formula & space group & system & method & remark & result \\
\hline
kyanite (Al2SiO5) & P-1 & neutral Si vacancy (site 1 of 2), 32-atom cell & r2SCAN+D4 & - & total magnetization of the cell 4 μ_B; largest local spin magnetic moment μ$_{spin}$ 0.740 μ_B \\
ScLuAl$_{2}$O$_{6}$ & #164 & chlorine dopant on an oxygen site (Cl$_{\mathrm{O}}$) (site 1 of 3), 1 in every 18 substituted & r2SCAN+rVV10 & - & total magnetization of the cell 0.987 μ_B; largest local spin magnetic moment μ$_{spin}$ 0.156 μ_B \\
Al$_{3}$GaO$_{6}$ & #146 & lead dopant on an aluminum site (Pb$_{\mathrm{Al}}$) (site 2 of 3), 1 in every 12 substituted & PBE & - & total magnetization of the cell 0.996 μ_B; largest local spin magnetic moment μ$_{spin}$ 0.269 μ_B \\
HgZnS2 & R3m & neutral Hg vacancy, 28-atom cell & PBEsol & doubtful: the moment doesn't fit the electron count, so bands are partly filled on this k-mesh & total magnetization of the cell 0.527 μ_B; largest local spin magnetic moment μ$_{spin}$ 0.039 μ_B \\
Sr2TiO4 & Immm & neutral Sr vacancy, under -0.75% of biaxial strain in the (100) plane, 35-atom cell & r²SCAN & - & total magnetization of the cell 2 μ_B; largest local spin magnetic moment μ$_{spin}$ 0.656 μ_B \\
rock-salt gadolinium antimonide & - & neutral native gadolinium interstitial (Gd$_{\mathrm{i}}$), supercell of 32 atoms & r²SCAN & - & total magnetization of the cell 121 μ_B; largest local spin magnetic moment μ$_{spin}$ 7.207 μ_B \\
In4GaP5 & Cm & neutral In-on-P antisite (site 1 of 5), 30-atom cell & r2SCAN+D4 & doubtful & total magnetization of the cell 0.124 μ_B; largest local spin magnetic moment μ$_{spin}$ 0.008 μ_B \\
B1 lithium hydride & - & neutral lithium vacancy (V$_{\mathrm{Li}}$), supercell of 54 atoms & HSE06 & doubtful & total magnetization of the cell 0.250 μ_B; largest local spin magnetic moment μ$_{spin}$ 0.015 μ_B \\
Zr$_{2}$TiSnN$_{4}$Cl$_{4}$ & #42 & antimony dopant on a zirconium site (Sb$_{\mathrm{Zr}}$), 1 in every 6 substituted & PBE+D3(BJ) & doubtful & total magnetization of the cell 0.332 μ_B; largest local spin magnetic moment μ$_{spin}$ 0.032 μ_B \\
WO3 & Pm-3m & F substituting for O, 1 in 24 & PBEsol & doubtful & total magnetization of the cell 0.127 μ_B; largest local spin magnetic moment μ$_{spin}$ 0.033 μ_B \\
HfZr$_{2}$TiO$_{8}$ & #82 & neutral copper in an interstitial position (Cu$_{\mathrm{i}}$), supercell of 24 atoms & PBEsol & doubtful & total magnetization of the cell 0.004 μ_B; largest local spin magnetic moment μ$_{spin}$ 0.002 μ_B \\
Al$_{2}$PAs & #31 & neutral aluminum vacancy (V$_{\mathrm{Al}}$) (next to 3 As and 1 P), supercell of 32 atoms & PBEsol+D3(BJ) & doubtful: the moment doesn't fit the electron count, so bands are partly filled on this k-mesh & total magnetization of the cell 1.667 μ_B; largest local spin magnetic moment μ$_{spin}$ 0.120 μ_B \\
wolframite-type ScTaO4 & P2/c & neutral Sc vacancy, 24-atom cell & LDA & - & total magnetization of the cell 3 μ_B; largest local spin magnetic moment μ$_{spin}$ 0.807 μ_B \\
Mg$_{3}$ZnO$_{4}$ & #221 & neutral zinc vacancy (V$_{\mathrm{Zn}}$), supercell of 32 atoms & PBE+D3(BJ)+U & doubtful & total magnetization of the cell 2 μ_B \\
GeSi$_{4}$C$_{5}$ & #119 & neutral native carbon interstitial (C$_{\mathrm{i}}$), supercell of 50 atoms & PW91 & doubtful: the moment doesn't fit the electron count, so bands are partly filled on this k-mesh & total magnetization of the cell 1.852 μ_B; largest local spin magnetic moment μ$_{spin}$ 0.323 μ_B \\
A-type yttrium oxide & #164 & nitrogen dopant on an oxygen site (N$_{\mathrm{O}}$) (6-fold site), 5.56% N doping & vdW-DF-C09 & - & total magnetization of the cell 1 μ_B; largest local spin magnetic moment μ$_{spin}$ 0.775 μ_B \\
GeSi3 & P3m1 & neutral Si vacancy (site 7 of 9), 36-atom cell & PBE & doubtful & total magnetization of the cell 0.368 μ_B; largest local spin magnetic moment μ$_{spin}$ 0.025 μ_B \\
InGaAl4N6 & P3m1 & neutral aluminum monovacancy (VAl) (site 3 of 4), 36 atoms per supercell & LAK & doubtful & total magnetization of the cell 3 μ_B \\
LiNbO3-type magnesium metasilicate & - & fluorine dopant on an oxygen site (F$_{\mathrm{O}}$), 1 in every 24 substituted & r²SCAN & - & total magnetization of the cell 0.999 μ_B; largest local spin magnetic moment μ$_{spin}$ 0.348 μ_B \\
NaLi$_{3}$H$_{4}$ & #221 & neutral sodium vacancy (V$_{\mathrm{Na}}$), supercell of 32 atoms & r2SCAN+D3(BJ) & - & total magnetization of the cell 0.942 μ_B; largest local spin magnetic moment μ$_{spin}$ 0.058 μ_B \\
Ga$_{3}$AlO$_{6}$ & #146 & zinc dopant on a gallium site (Zn$_{\mathrm{Ga}}$) (site 1 of 3), 1 in every 12 substituted & PBEsol & - & total magnetization of the cell 0.998 μ_B; largest local spin magnetic moment μ$_{spin}$ 0.107 μ_B \\
potassium hexafluoroplatinate(IV) & #164 & oxygen dopant on a fluorine site (O$_{\mathrm{F}}$), 5.56% O doping & rVV10 & - & total magnetization of the cell 1.004 μ_B; largest local spin magnetic moment μ$_{spin}$ 0.519 μ_B \\
Rb3TaO8 & I-42m & N substituting for O (site 1 of 2), 1 in 16 & LDA & - & total magnetization of the cell 1 μ_B; largest local spin magnetic moment μ$_{spin}$ 0.437 μ_B \\
Mg3Ti2O7 & Cmc21 & V substituting for Ti, 25% V & PBEsol & - & total magnetization of the cell 0.997 μ_B; largest local spin magnetic moment μ$_{spin}$ 0.891 μ_B \\
alpha-LiGaO2 & R-3m & neutral Li-on-Ga antisite, 28-atom cell & LDA & - & total magnetization of the cell 2 μ_B; largest local spin magnetic moment μ$_{spin}$ 0.203 μ_B \\
ScAlN$_{2}$ & #160 & neutral scandium vacancy (V$_{\mathrm{Sc}}$), supercell of 28 atoms & SCAN & - & total magnetization of the cell 3 μ_B; largest local spin magnetic moment μ$_{spin}$ 0.564 μ_B \\
beta-aluminum fluoride & - & silicon dopant on an aluminum site (Si$_{\mathrm{Al}}$) (site 1 of 2), 1 in every 6 substituted & PBE & - & total magnetization of the cell 1 μ_B; largest local spin magnetic moment μ$_{spin}$ 0.260 μ_B \\
α-silicon nitride & #159 & carbon dopant on a nitrogen site (C$_{\mathrm{N}}$) (site 4 of 4), 1 in every 16 substituted & r²SCAN & - & total magnetization of the cell 1 μ_B; largest local spin magnetic moment μ$_{spin}$ 0.390 μ_B \\
Al$_{2}$NP & #8 & germanium dopant on a phosphorus site (Ge$_{\mathrm{P}}$), -2.25% biaxial strain in the (10-10) plane (indexed on the ordered cell), 1 in 8 & r²SCAN & doubtful & total magnetization of the cell 0.481 μ_B; largest local spin magnetic moment μ$_{spin}$ 0.115 μ_B \\
HfTi$_{2}$Si$_{3}$C$_{6}$ & #157 & neutral titanium vacancy (V$_{\mathrm{Ti}}$), supercell of 36 atoms & PBE & - & total magnetization of the cell 1.999 μ_B; largest local spin magnetic moment μ$_{spin}$ 0.226 μ_B \\
TiSn$_{2}$Se$_{6}$ & #164 & indium dopant on a tin site (In$_{\mathrm{Sn}}$), 1 in every 8 substituted & optB88-vdW & doubtful & total magnetization of the cell 0.973 μ_B \\
zirconium titanate & #13 & neutral titanium vacancy (V$_{\mathrm{Ti}}$), supercell of 36 atoms & PBEsol & doubtful & total magnetization of the cell 4 μ_B \\